First-principles data

When AlIn3Sb4 (space group R-3m, #166) is calculated with HSE (remark: doubtful: it includes the strain energy of another functional's geometry), the formation enthalpy is 0.00 eV per atom.